Computed values

Nb at the Ba position (Nb_{Ba}) in rhombohedral barium metatitanate was studied in r2SCAN with HSE06 band edges (remark: such peaks were too low in GaN), where its PL band maximum ħω_max for radiative capture of a VBM hole in charge state +2 equals 1.54 eV.
The reaction Sc(THF)2* + 3 F* → Sc vacancy + ScF3(THF)2(g) at a top Sc atom (originally bonded to 5 F) on five-coordinate site of ScF3(100) (1.62 nm² cell) was studied in rev-vdW-DF2//r2SCAN+rVV10 (remark: not checked against measurements; a state may be metastable; includes a rearrangement of the surface; the vacancy's form may be peculiar to r2SCAN+rVV10), where its energy change on desorption of the etch product equals 4.22 eV.
Within PBEsol ΔSCF on HSE06 geometries, a Si atom (bonded to 4 Si at 2.31 to 2.35 Å; 4.0 Å from the defect's centre; 4.2 Å into the Si from the interface) at a Si vacancy (charge -1; spin moment 1 μB; 0.9 Å into the Si from the interface) in a stack of SiO2/Si(111) stack (remark: atoms' shifts narrowly missed their lab check; one small model of the interface; the carrier is trapped on other atoms nearby; the frozen core made Si's shifts 12% too large in test molecules) is found to have a screening part of the defect-induced Si 2p core-level shift (same atom, with vs. without the defect) of -0.02 eV.
Within r2SCAN+rVV10, the reaction Al* + 3 F* + CH3CN(g) → Al vacancy + AlF3(CH3CN)(g) at a top Al atom (originally bonded to 6 F) on α-AlF3(01-12), six-coordinated site (1.92 nm² cell) (remark: not checked against measurements) is found to have an overall energy of reaction per atom etched of 4.26 eV.